Task: estimate the r2SCAN+rVV10 result for a surface Ru atom (bonded to 9 Ru, and to N and Zr of the adsorbate; 0.2 Å above the adsorbate-free surface's top heavy atom) beside intact adsorbed Zr(NMe2)4 on uncovered (0001) face of ruthenium (0.99 nm⁻² coverage).
Answer: smallest bond length d(Ru–Ru) 2.63 Å, maximum Ru–Ru bond length 2.88 Å, Ru–N(ads) bond length 2.23 Å and Ru–Zr(ads) bond length 2.86 Å